Simulation summary

crystal & symmetry & case & functional & result \\
\hline
tetragonal CuAlSi2P4 & I-4 & temperature: 300, grain: 20 & Boltzmann equation in r2SCAN & r2SCAN BTE lattice thermal conductivity at 300 K, averaged over x, y and z 30.45 W m⁻¹ K⁻¹; smallest eigenvalue of the κL tensor at 300 K (r2SCAN-BTE) 29.58 W m⁻¹ K⁻¹; ratio of maximum to minimum directional lattice thermal conductivity at 300 K from the Boltzmann transport equation with the r2SCAN functional 1.04; ⟨Γ/ω⟩ (phonon BTE, r2SCAN, 300 K) 0.56 %; fraction of the phonon thermal conductivity carried by interband tunneling at 300 K (r2SCAN BTE) 0.30 %; mean phonon thermal conductivity κph at 300 K and 20 nm grain size calculated with the r2SCAN functional 4.53 W m⁻¹ K⁻¹ \\
cubic Sr3LuBi3 & P2_13 & temperature: 300 & Boltzmann equation in r2SCAN+rVV10 & r2SCAN BTE lattice thermal conductivity at 300 K, averaged over x, y and z 0.62 W m⁻¹ K⁻¹; smallest eigenvalue of the κL tensor at 300 K (r2SCAN-BTE) 0.62 W m⁻¹ K⁻¹; ratio of maximum to minimum directional lattice thermal conductivity at 300 K from the Boltzmann transport equation with the r2SCAN functional 1.00; ⟨Γ/ω⟩ (phonon BTE, r2SCAN, 300 K) 2.00 %; fraction of the phonon thermal conductivity carried by interband tunneling at 300 K (r2SCAN BTE) 25.56 % \\
rhombohedral MgSi(BO3)2 & R-3 & temperature: 300 & Boltzmann equation in r2SCAN & r2SCAN BTE lattice thermal conductivity at 300 K, averaged over x, y and z 25.48 W m⁻¹ K⁻¹; lattice thermal conductivity along the least conductive direction at 300 K (r2SCAN) 16.7 W m⁻¹ K⁻¹; ratio of maximum to minimum directional lattice thermal conductivity at 300 K from the Boltzmann transport equation with the r2SCAN functional 1.79; ⟨Γ/ω⟩ (phonon BTE, r2SCAN, 300 K) 0.69 %; fraction of the phonon thermal conductivity carried by interband tunneling at 300 K (r2SCAN BTE) 1.28 % \\
monoclinic Ag2SiO3 & P2_1/c & temperature: 300 & Boltzmann equation in r2SCAN & r2SCAN BTE lattice thermal conductivity at 300 K, averaged over x, y and z 1.00 W m⁻¹ K⁻¹; smallest eigenvalue of the κL tensor at 300 K (r2SCAN-BTE) 0.70 W m⁻¹ K⁻¹; ratio of maximum to minimum directional lattice thermal conductivity at 300 K from the Boltzmann transport equation with the r2SCAN functional 1.76; mode-averaged phonon linewidth normalized by frequency at 300 K with the r2SCAN meta-GGA 5.1 %; relative coherence contribution to the lattice thermal conductivity at 300 K (r2SCAN) 53 % \\
tetragonal Ag2MgSiTe4 & I-4 & temperature: 300 & Boltzmann equation in r2SCAN+rVV10 & r2SCAN BTE lattice thermal conductivity at 300 K, averaged over x, y and z 0.84 W m⁻¹ K⁻¹; smallest eigenvalue of the κL tensor at 300 K (r2SCAN-BTE) 0.81 W m⁻¹ K⁻¹; ratio of maximum to minimum directional lattice thermal conductivity at 300 K from the Boltzmann transport equation with the r2SCAN functional 1.05; ⟨Γ/ω⟩ (phonon BTE, r2SCAN, 300 K) 4.11 %; fraction of the phonon thermal conductivity carried by interband tunneling at 300 K (r2SCAN BTE) 10.93 % \\
Mg3CdSb8 & C222 & temperature: 300 & Boltzmann equation in r2SCAN+rVV10 & r2SCAN BTE lattice thermal conductivity at 300 K, averaged over x, y and z 2.18 W m⁻¹ K⁻¹; smallest eigenvalue of the κL tensor at 300 K (r2SCAN-BTE) 1.87 W m⁻¹ K⁻¹; ratio of maximum to minimum directional lattice thermal conductivity at 300 K from the Boltzmann transport equation with the r2SCAN functional 1.50; ⟨Γ/ω⟩ (phonon BTE, r2SCAN, 300 K) 1.34 %; fraction of the phonon thermal conductivity carried by interband tunneling at 300 K (r2SCAN BTE) 3.08 % \\
monoclinic Cs2SnGeTe4 & P2_1/c & temperature: 300 & Boltzmann equation in r2SCAN+rVV10 & r2SCAN BTE lattice thermal conductivity at 300 K, averaged over x, y and z 0.20 W m⁻¹ K⁻¹; smallest eigenvalue of the κL tensor at 300 K (r2SCAN-BTE) 0.20 W m⁻¹ K⁻¹; ratio of maximum to minimum directional lattice thermal conductivity at 300 K from the Boltzmann transport equation with the r2SCAN functional 1.08; mean relative phonon linewidth at 300 K (dispersion-corrected r2SCAN) 5.6 %; relative coherence contribution to the lattice thermal conductivity at 300 K (dispersion-corrected r2SCAN) 55 % \\
rhombohedral ZnAl4P4S & R3m & temperature: 300, grain: 20 & Boltzmann equation in r2SCAN & r2SCAN BTE lattice thermal conductivity at 300 K, averaged over x, y and z 23.85 W m⁻¹ K⁻¹; smallest eigenvalue of the κL tensor at 300 K (r2SCAN-BTE) 13.14 W m⁻¹ K⁻¹; ratio of maximum to minimum directional lattice thermal conductivity at 300 K from the Boltzmann transport equation with the r2SCAN functional 2.22; ⟨Γ/ω⟩ (phonon BTE, r2SCAN, 300 K) 0.60 %; fraction of the phonon thermal conductivity carried by interband tunneling at 300 K (r2SCAN BTE) 0.67 %; mean phonon thermal conductivity κph at 300 K and 20 nm grain size calculated with the r2SCAN functional 6.1 W m⁻¹ K⁻¹ \\